Computed values

Calculations on a (001)-oriented AlZr4C2 surface in #63 with GGA-PBEsol yield a γ_surf of 1.91 J m⁻².
Calculations on a (110)-oriented HgNa2SiTe4 surface in #82 with r2SCAN+rVV10 yield a γ_surf of 0.33 J m⁻².
Calculations on a (310)-oriented HgPbAg2Se2S2 surface in #5 with r2SCAN+rVV10 (remark: perhaps lowered by a distortion) yield a γ_surf of 0.42 J m⁻².
With r2SCAN+rVV10, we obtain for a (111)-oriented stannite-type HgCu2GeTe4 surface a γ_surf of 0.51 J m⁻².
Calculations on the (1-12) surface of Sr4Zr3TiO12 in P-1 with r²SCAN yield a γ_surf of 1.28 J m⁻².
With r2SCAN+rVV10, we obtain for a (20-1)-oriented Ge2SiAs3 surface in #12 a γ_surf of 0.16 J m⁻².
Calculations on a (100)-oriented Cd7Be8CaGe16P32 surface in #82 with r²SCAN yield a γ_surf of 1.40 J m⁻².
Calculations on the (210) face of AgGaO2 (silver gallate) in #33 with r²SCAN (remark: may be polar) yield a γ_surf of 1.03 J m⁻².
Calculations on a (100)-oriented KCs2SbBr6 surface in #225 with r2SCAN+rVV10 (remark: perhaps lowered by a distortion) yield a γ_surf of 0.23 J m⁻².
Calculations on a (101)-oriented Cu3Pd4 surface in #12 with r²SCAN yield a γ_surf of 1.64 J m⁻².
Calculations on the (21-30) surface of ThNi5 in P6/mmm with r²SCAN yield a γ_surf of 2.21 J m⁻².
Calculations on the (001) surface of MnFe4Ga in P-1 with r²SCAN yield a γ_surf of 1.97 J m⁻².
With r²SCAN, we obtain for the (110) surface of K2Zn3O4 in C2/c a γ_surf of 0.49 J m⁻².
With r²SCAN, we obtain for a (100)-oriented Ti3ScN surface in #221 a γ_surf of 1.59 J m⁻².
With r²SCAN, we obtain for a (221)-oriented rutile tungsten(IV) oxide surface a γ_surf of 1.58 J m⁻².
Calculations on a (331)-oriented cubic Laves phase Ni2Hf surface (spin-unpolarized) with GGA-PBEsol yield a γ_surf of 2.43 J m⁻².